orthorhombic perovskite ScAlO3: theory against experiment

Density
- calculated, r²SCANh: 4.32 g/cm³
- calculated, PBEsol: 4.294 g/cm³
- calculated, PBE0: 4.31 g/cm³
- calculated, SCAN: 4.32 g/cm³
- calculated, r²SCAN: 4.29 g/cm³
- calculated, r²SCAN+rVV10: 4.32 g/cm³
- calculated, HSE06: 4.306 g/cm³
- calculated, PBE: 4.169 g/cm³
- calculated, HSEsol: 4.39 g/cm³
- calculated, r²SCAN0: 4.37 g/cm³
- expt.: 4.28 g/cm³ (perovskite)

Transverse speed of sound
- calculated, r²SCAN, from the elastic constants: 5.54 km/s
- calculated, HSE06: 5.517 km/s
- calculated, SevenNet-0 (machine-learned potential): 5.066 km/s
- calculated, r²SCAN: 5.537 km/s
- calculated, PBEsol: 5.356 km/s
- expt.: 5.72 km/s (perovskite, isotropic aggregate value)
- expt.: 4.86 km/s (polycrystal, bulk density 4.15 g/cm3)

Shear modulus
- calculated, LDA: 132 GPa
- calculated, revPBE: 110 GPa
- calculated, r²SCAN: 132 GPa
- calculated, SevenNet-0 (machine-learned potential): 107 GPa
- calculated, PBE0: 131 GPa
- calculated, BEEF-vdW: 116 GPa
- calculated, revTPSS: 126 GPa
- calculated, HSE06: 131 GPa
- calculated, r²SCAN+rVV10: 134 GPa
- calculated, PBEsol: 123 GPa
- calculated, revPBE+D3: 125 GPa
- calculated, rev-vdW-DF2: 123 GPa
- calculated, vdW-DF-cx: 125 GPa
- calculated, PBE: 115 GPa
- expt.: 140 GPa (perovskite, isotropic aggregate)